Calculated properties

Calculations on vacant O site near the boundary between non-crystalline HfO2 and non-crystalline InGaZn4O7 (5.1 Å from interface 2 in a-InGaZn4O7, coordinated by 2 Ga and 2 Zn) with r2SCAN (remark: one site in one model; one charge is only metastable; the glass itself may hold the carrier; the defect moves or rebonds away from this site; a lower structure may be missing; the same calculation in HSE06 missed its lab check) yield a (+2/0) charge transition level above the a-InGaZn4O7 VBM of 2.06 eV.

Calculations on substitutional tin (Sn_Zn) with additional hydrogen near the a-Al2O3/a-InGaZn4O7 heterointerface (0.3 Å from interface 1 on the amorphous InGaZn4O7 side) with TASK (remark: one site in one model; a metastable level in HSE06; the glass itself may hold the carrier; the same calculation in HSE06 missed its lab check) yield a (+2/+1) charge transition level above the a-InGaZn4O7 VBM of 0.75 eV.